Simulation summary

Formula, Symmetry, System, Functional, Remark, Result
VTa2O6, "P-31m, no. 162", "neutral interstitial H atom (H_i), 27-atom cell", WC, -, net spin moment of the cell 8.001 μB; largest spin moment on one atom 2.360 μB
ZrScLuO5, "Cmc2_1, no. 36", "neutral vacancy on the Sc sublattice (V_Sc), 32-atom cell", r2SCAN+D3(BJ), -, net spin moment of the cell 3 μB; largest spin moment on one atom 0.708 μB
ScInN2, C2/c, "C substituting for N (next to 3 In and 3 Sc), 1 in 16", PBEsol, doubtful, net spin moment of the cell 0.252 μB; largest spin moment on one atom 0.093 μB
Ga5InTeSe5, -, "neutral vacancy on the Ga sublattice (V_Ga) (site 4 of 5) in a sheet, 36-atom cell", r2SCAN, -, net spin moment of the cell 1 μB; largest spin moment on one atom 0.170 μB
HfBa4O6, "R-3c, no. 167", "substitutional La on the Ba site (La_Ba) (6-fold site), 1 in 16", OFR2, doubtful, net spin moment of the cell 0.924 μB
Fe3As, "Pm-3n, no. 223", "substitutional Al on the As site (Al_As), 1 in 8", SCAN+rVV10, doubtful, net spin moment of the cell 61.11 μB
TiSi2C3, Cm, "Ga substituting for Si (site 1 of 4), 1 in 16", r2SCAN, -, net spin moment of the cell 1 μB; largest spin moment on one atom 0.320 μB
Ga2AlB5N8, Pm, "neutral Li interstitial, 32-atom cell", r2SCAN, -, net spin moment of the cell 1 μB; largest spin moment on one atom 0.066 μB
SnCa2O4, "Pbam, no. 55", "substitutional Mn on the Sn site (Mn_Sn), 1 in 8", r2SCAN+rVV10, -, net spin moment of the cell 3 μB; largest spin moment on one atom 2.724 μB
wolframite-type MgWO4, P2/c, "Br substituting for O (next to 1 W), 1 in 16", PBEsol, -, net spin moment of the cell 1 μB
sphalerite-type CdTe, -, "substitutional Ru on the Cd site (Ru_Cd), 1 in 16", r2SCAN, -, net spin moment of the cell 2 μB; largest spin moment on one atom 1.513 μB
HgRbCsTe, "F-43m, no. 216", "substitutional As on the Te site (As_Te), 1 in 8", PBEsol, -, net spin moment of the cell 1 μB
VNbO4, Pmma, "Hf substituting for Nb, 1 in 4", r2SCAN, -, net spin moment of the cell 7 μB; largest spin moment on one atom 1.401 μB
stannite SnCdCu2Te4, -, "substitutional Mo on the Cd site (Mo_Cd), 1 in 4", r2SCAN, "doubtful: the moment doesn't fit the electron count, so bands are partly filled on this k-mesh", net spin moment of the cell 1.618 μB; largest spin moment on one atom 1.117 μB
Cu3LaS3, "R-3, no. 148", "substitutional Ti on the La site (Ti_La), 1 in 4", PBEsol, -, net spin moment of the cell 1 μB; largest spin moment on one atom 0.830 μB
YBa2B2O6Cl, "P2_1/m, no. 11", "substitutional Sr on the Y site (Sr_Y), 1 in 4", PBEsol, "doubtful: the moment doesn't fit the electron count, so bands are partly filled on this k-mesh", net spin moment of the cell 0.744 μB; largest spin moment on one atom 0.055 μB